clean (110) surface of NiAl, surface Ni atom (bonded to 6 Al and 4 Ni, and to Mg of the adsorbate; 0.1 Å below the adsorbate-free surface's top heavy atom; one of 2 alike) beside intact adsorbed MgCp2, adsorbed at a surface density of 1.08 × 10¹⁴ per cm² by r²SCAN on r²SCAN+rVV10 geometries (remark: partly dissociated, with a bond stretched by over 18%) => Ni Bader charge (ground state) -1.88 e, Bader atomic charge q(Ni) in the core-hole final state, hole charge counted -1.01 e, range (max − min) of Ni 2p3/2 shifts over like atoms in the initial-state approximation 0.10 eV